(10-11) LiNi$_6$Ga$_6$ surface in P6/mmm, treated as non-magnetic | r²SCAN | surface energy per unit area 1.54 J m⁻²
(010) Rb$_8$Na$_{16}$Sb$_8$TeSe$_{31}$ surface in Cm | r²SCAN | surface energy per unit area 0.30 J m⁻²